Formula & Case & Theory & Principal component of A(¹⁴N) with the smallest absolute value [MHz] & Intermediate-magnitude principal value of the ¹⁴N hyperfine tensor [MHz] & Principal ¹⁴N hyperfine coupling constant of largest magnitude [MHz] & Core-polarization contribution to the ¹⁴N isotropic hyperfine coupling constant [MHz] \\
\hline
beta-trisilicon tetranitride & nearest-neighbor O$_{i}$–P$_{Si}$ pair, charge 0, spin 1/2, about Cs symmetry, nucleus: N with 2 Si at 1.72 Å, with the most spin & HSE06 hybrid DFT & -13.3 & -13.8 & 98.7 & -36.9 \\